RPBE//rev-vdW-DF2 predicts that loss of a C atom from CHC* to the Al/Ru-terminated RuAl(110) surface, leaving CH* + C* (remark: not checked against measurements) has a reaction energy (each species adsorbed separately) of -0.44 eV.

rev-vdW-DF2 predicts that CoCl2* → CoCl* + Cl* on Co/Si-terminated CoSi(100) with 8.5 Cl/nm² preadsorbed (1.17 nm² cell) (remark: this method puts whole depositions too far uphill; the surface itself rearranges; the layer rearranges into a higher form than its reference, and a lower one may exist; an adsorbed state may be short-lived; the products may have a lower form, or attract) has a reaction energy (each species adsorbed separately) of 0.50 eV.

rev-vdW-DF2 predicts that the reaction H2* → 2 H* on Ni-terminated δ-Ni2Si(100) (axes b < a < c) precovered with 2.9 PF3 per nm² (1.05 nm² cell) (remark: not checked against measurements) has a reaction energy (each species adsorbed separately) of -0.03 eV.

rev-vdW-DF2 on r²SCAN+rVV10 geometries gives the reaction Sn-O + NH3 → Sn-NH2 + H-O of one molecule with one Sn-O bond in SnO2 with an amorphous structure (at one 2.06 Å bond picked as typical, with the attacked Sn bonded to 5 O, and the leaving O to 3 Sn at angles of 119° and 131° to the bond) (remark: the same calculation in r2SCAN+rVV10 missed its lab check on reaction energies; a learned potential made the glass; other bonds change too; the search is unsure in glasses with a metal) a reaction energy (from the free gas and the empty glass, negative if favourable) of 2.12 eV.